According to GGA-PBE, AlInGa2Sb4 (space group Pm) has a D_calc of 5.042 g/cm3, an average nearest-neighbor distance ⟨dNN⟩ of 2.714 Å, a lattice parameter a of 6.314 Å, a lattice parameter b of 4.470 Å, a lattice parameter c of 8.966 Å and an interaxial angle β in the conventional cell of 90.03 °.
According to PBEsol+U, a substitutional Sn impurity at the Sb site (Sn_Sb) in a sheet of MnSb₂F₁₂ (25% Sn substitution) (remark: doubtful) has an ionization potential (IP) of 9.62 eV.
According to revPBE, a (010) slab of MoTi (space group Cmmm) (film 13.9 angstroms in thickness) has a work function of 4.00 eV.
According to PBEsol+D3(BJ), a (010) slab of GaIn₃N₄ (space group Cm) (film 8.6 angstroms in thickness) has an ionization potential (IP) of 5.32 eV.
According to GGA-PBEsol, ScGa2YN4 (space group P-42m) has a lattice parameter a of 4.779 Å, a lattice parameter c of 4.767 Å, a D_calc of 5.024 g/cm3, an average nearest-neighbor distance ⟨dNN⟩ of 2.035 Å and an average distance from Y to its 4 nearest neighbors of 2.198 Å.
According to GGA-PBE, a (0001) slab of rhombohedral Bi (film 7.7 angstroms in thickness) has a work function of 4.17 eV. In the lab, Bi (A7, R-3m) shows a work function of 4.36 eV (photoelectric).
At the GGA-PBEsol level, LiPdAgIn (space group F-43m) shows a bulk modulus of 99 GPa.
At the HSE03 level, the (11-20) surface of VSe (space group P63/mmc) (7.3 Å film) (remark: not the ground state) shows a theoretical energy band gap of 0.00 eV.
According to GGA-PBE, a (100) slab of Pd₂GeSi (space group P2₁) (film 14.8 angstroms in thickness) has an electronic density of states near the Fermi level (within about 0.2 eV) of 0.368 states/eV per atom.
At the GGA-PBEsol level, AlIn₄P₂As₃ (space group C2) shows a lowest optical phonon frequency at Γ (imaginary shown as negative) of 63.12 cm^-1.
According to GGA-PBE, a (100) slab of TiHfO₄ (space group C2) (film 9.7 angstroms in thickness) has a surface energy per unit area of 0.97 J/m2.
According to MACE-MPA-0 (machine-learned potential), CoAg3 (space group Pm-3m) (remark: not the ground state) has a shear sound speed (polycrystalline) of 1.921 km s⁻¹ and an elastic Debye temperature θD of 252.3 K.
According to r²SCAN, a (100) slab of lautite (CuAsS) (space group Pnma) (film 17.1 angstroms in thickness) has an electron affinity χ of 4.26 eV.
At the HSE06@PBE level, a two-dimensional (2D) nanosheet of PtSnS₂Se₂ (space group C2/m) (2 ML) shows an ionization potential (IP) of 5.83 eV.
At the GGA-PBEsol level, Co₄NbTi (space group F4̄3m) shows a lattice parameter a of 6.599 Å.
According to LDA, the (100) surface of Ga5NP3As (space group Imm2) (7.5 Å film) has an ionization potential (IP) of 5.15 eV.